Crystal  Functional  Nearest-neighbor Au distance at the lowest-energy site [Å]  zad − z_top(clean) at the lowest-energy site [Å]  net Bader charge at the lowest-energy adsorption site [e]  Absolute Hirshfeld spin moment of the adatom at its most stable site [μ_B]
single O adatom on the Au(100) surface  r2SCAN+rVV10  2.09  0.99  -0.83  0.00